At the r²SCAN+rVV10 level, a shorted capacitor of tetragonal (P4mm) KNbO3 (001) between V(001) electrodes (16 cation planes thick, ending in NbO2 below and KO above, bcc V strained to fit the film, abrupt single-domain model, polarized away from the top interface) (remark: not checked against measurements; the electrode is strained by up to 5.8%; sensitive to the k-mesh; carriers spilled into the film in r2SCAN+rVV10, so barriers and fields reflect a pinned band edge, not the interface) shows a displacement field D in the middle of the film of 38.8 μC/cm².

According to r²SCAN+rVV10, a short-circuited SrVO3(001)/wurtzite GaN(0001)/SrVO3(001) capacitor with VO2-terminated electrodes (t = 8 cation planes, SrVO3 (Pm-3m perovskite) strained to film, abrupt, single-domain) (remark: not checked against measurements; an electrode reconstructed; sensitive to spin; a band edge is near the Fermi level in r2SCAN+rVV10, so carriers may spill into the film) has a displacement field D in the middle of the film of 125.1 μC/cm².